First-principles data

4H-SiC [No. 186], Ir interstitial, 4H polytype, charge 0, spin 1/2, about C1 symmetry, nucleus: Si with 3 C at 1.81 to 2.03 Å and 1 Ir at 2.14 Å, 2.87 Å from the atom with the most spin
functional: DD-PBE0 on HSE06 geometries
remark: the isotropic part lacks core polarization
isotropic ²⁹Si hyperfine coupling a: -70.2 MHz
axial ²⁹Si hyperfine coupling b (A∥ = a + 2b): -4.01 MHz